Zn<sub>3</sub>MgHg<sub>2</sub>Be<sub>6</sub>Te<sub>12</sub> (space group Cm)
functional: MACE-MPA-0 (machine-learned potential)
ΔH<sub>mix</sub> relative to Be<sub>3</sub>HgZn<sub>2</sub>Te<sub>6</sub> (P3m1) and Be<sub>3</sub>HgMg<sub>2</sub>Te<sub>6</sub> (P3m1): 2.392 meV/atom